Simulation summary

gaseous GeH3Et⁺ (doublet, cation of: ethylgermane) was studied in ωB97X-D3(BJ), where its vibrational zero-point energy equals 2.341 eV.
Within RPBE, a 3-atom Zn cluster on W(110) (lowest form found, unreacted with the surface) (remark: the same calculation in r2SCAN+rVV10 missed its lab check) is found to have an average adatom–adatom binding energy per atom of the cluster, isolated-adatom reference (positive = attractive) of 0.08 eV, a detachment energy of one atom to an isolated adatom of 0.16 eV, an E_form per atom (vs. bulk metal) of -0.47 eV and a binding energy per atom relative to free atoms (positive = bound) of 1.21 eV.
Within ωB97M-V/SMD//B3LYP-D4 with no outer waters, [Zr(C4H4O6)(H2O)6]²⁺ dissolved in water (square antiprismatic, singlet, ligand bound by 1 alcohol O and 1 carboxyl O, protonated at alcohol O and carboxyl O; ligand, in any protonation state: L-tartrate) is found to have an E_HOMO of -10.203 eV, a LUMO eigenvalue (state may have diffuse character) of 0.355 eV, an implicit solvation energy of -1057.5 kJ/mol and an electric dipole moment with respect to the center of mass of 26.77 D.
polar orthorhombic (Pca21) Hf0.5Zr0.5O2 with Ti on 12.5% of the cation sites (stress-free, one quasi-random Hf14Zr14Ti4O64 cell) was studied in DFT-HSE06 (remark: not checked against measurements), where its unit-cell edge length a equals 5.275 Å, its cell length b equals 5.002 Å and its lattice constant c equals 5.051 Å.
Within PBEsol on r2SCAN geometries, a manganese dopant on a zirconium site (MnZr) in zirconium nitride (Fm-3m, #225) (remark: not checked against measurements) is found to have a Mn impurity formation energy, referenced to bulk Mn and bulk Zr of 3.68 eV.
An O atom (bonded to 1 In and 2 Ga; 2.69 Å from the defect) at interstitial H (charge +1; as a hydroxyl; nearest metals Ga at 2.4 Å, Ga at 2.5 Å, In at 2.5 Å, Ga at 2.8 Å and Ga at 2.9 Å) in amorphous In-Ga mixed oxide with a molar In-to-Ga ratio of 1:5 was studied in DFT-r2SCAN (remark: such values missed their lab check; a learned potential made the glass), where its ¹⁷O QCC (C_Q) equals 4.84 MHz and its quadrupolar asymmetry equals 0.20.
Within optB88-vdW//rev-vdW-DF2, N2O/Cu(111) (remark: the same calculation in rev-vdW-DF2 missed its lab check on binding energies) is found to have a ΔG of adsorption at 200 °C and a pressure of 10 Pa, harmonic adsorbate model of 0.77 eV, a ΔG of adsorption at 300 °C and a pressure of 10 Pa, harmonic adsorbate model of 0.96 eV and a ΔG of adsorption at 400 °C and a pressure of 10 Pa, harmonic adsorbate model of 1.15 eV.
The reaction AsH3 → AsH2* + H* on Cl/Si0.5Ge0.5(100)-(2×1) (two Cl per dimer, one on each atom) (supercell area 1.22 nm², p_gas = 10 Pa) was studied in transition-state theory on HSE06-D3(BJ)//r2SCAN+rVV10 (remark: r2SCAN+rVV10 missed its lab check on sticking probabilities; one random arrangement of the alloy; the product can fall back, so it assumes a further step that takes 1 s; with estimated vibrations), where its base-10 logarithm of the per-site net rate in s⁻¹ at 150 °C, assuming no competing reactions equals -15.2, its base-10 logarithm of the per-site net rate in s⁻¹ at 250 °C, assuming no competing reactions equals -13.8, its base-10 logarithm of the per-site net rate in s⁻¹ at 350 °C, assuming no competing reactions equals -13.6 and its base-10 logarithm of the per-site net rate in s⁻¹ at 450 °C, assuming no competing reactions equals -13.5.